When ordered BaCu2In1.5Ga0.5 (P-4m2, no. 115) is calculated with PBEsol, the density is 7.032 g/cm³, the average nearest-neighbor distance ⟨dNN⟩ is 2.794 Å, the unit-cell parameter a is 4.700 Å, the lattice constant c is 10.08 Å and the average distance from the Cu site to its first coordination shell is 2.639 Å.
We ran r2SCAN on TaNbIr (Fmmm, no. 69) and found that its density is 14.83 g/cm³, its average nearest-neighbor distance ⟨dNN⟩ is 2.692 Å, its unit-cell parameter a is 5.284 Å, its lattice parameter b is 8.763 Å, its lattice constant c is 9.018 Å and its avg. NN distance at the Ir site (10 neighbors) is 2.702 Å.
We ran PBEsol on Ti5Ta4Ir (P4/mmm, no. 123) and found that its density is 11.74 g/cm³, its average nearest-neighbor distance ⟨dNN⟩ is 2.756 Å, its unit-cell parameter a is 3.138 Å, its lattice constant c is 16.60 Å and its avg. NN distance at the Ir site (8 neighbors) is 2.693 Å.
When lanthanum zirconate (La2Zr2O7) (Fd-3m, no. 227) (-2% (001) biaxial strain) is calculated with HSE06, the density is 6.214 g/cm³, the average nearest-neighbor distance ⟨dNN⟩ is 2.147 Å, the shortest bond length from O to its first coordination sphere is 2.075 Å, the longest center-to-vertex distance in the O coordination polyhedron is 2.316 Å and the strain along the (001) plane normal is 1.601 %. When unstrained La2Zr2O7 (Fd-3m) is measured, the density is 6.05 g/cm³.
When K2Na3Br5 (C2/m) is calculated with r2SCAN, the density is 2.962 g/cm³, the average nearest-neighbor distance ⟨dNN⟩ is 2.962 Å, the unit-cell parameter a is 15.52 Å, the lattice parameter b is 4.353 Å, the lattice constant c is 11.14 Å and the lattice angle β of the conventional cell is 125.4 °.
When ZnMoSe4 (P2/c) is calculated with PBEsol, the density is 6.123 g/cm³, the average nearest-neighbor distance ⟨dNN⟩ is 2.432 Å, the unit-cell parameter a is 5.546 Å, the lattice parameter b is 7.560 Å, the lattice constant c is 6.173 Å and the lattice angle β of the conventional cell is 90.35 °.
When NiTiO3 (Pnma) is calculated with r2SCAN, the density is 5.245 g/cm³, the average nearest-neighbor distance ⟨dNN⟩ is 1.958 Å, the unit-cell parameter a is 5.251 Å, the lattice parameter b is 7.404 Å, the lattice constant c is 5.035 Å and the avg. NN distance at the Ni site (4 neighbors) is 2.031 Å. In the lab, NiTiO3 (hexagonal, R-3) shows a density of 5 g/cm³ (298 K).
When ZrHfS3Se (Cm) is calculated with r2SCAN+D3(BJ), the density is 5.302 g/cm³, the average nearest-neighbor distance ⟨dNN⟩ is 2.559 Å, the unit-cell parameter a is 24.67 Å, the lattice parameter b is 3.675 Å, the lattice constant c is 6.362 Å and the lattice angle β of the conventional cell is 104.9 °.
We ran r2SCAN+rVV10 on GaBiN (R-3m) and found that its density is 8.624 g/cm³, its average nearest-neighbor distance ⟨dNN⟩ is 2.388 Å, its unit-cell parameter a is 3.324 Å, its lattice constant c is 35.35 Å and its avg. NN distance at the N site (4 neighbors) is 1.999 Å.
When Ba2La2O5 (P4/mmm, no. 123) is calculated with HSE06, the density is 5.709 g/cm³, the average nearest-neighbor distance ⟨dNN⟩ is 2.468 Å, the unit-cell parameter a is 4.607 Å, the lattice constant c is 8.670 Å and the avg. NN distance at the La site (5 neighbors) is 2.317 Å.
We ran r2SCAN+D3(BJ) on SiP2O6F2 (P-3, no. 147) and found that its density is 3.027 g/cm³, its average nearest-neighbor distance ⟨dNN⟩ is 1.535 Å, its unit-cell parameter a is 4.728 Å, its lattice constant c is 6.350 Å and its avg. NN distance at the Si site (6 neighbors) is 1.761 Å.
We ran r2SCAN on Ti3Ge (Pm-3n, no. 223) and found that its density is 5.618 g/cm³, its average nearest-neighbor distance ⟨dNN⟩ is 2.593 Å, its unit-cell parameter a is 5.037 Å and its avg. NN distance at the Ti site (14 neighbors) is 2.927 Å.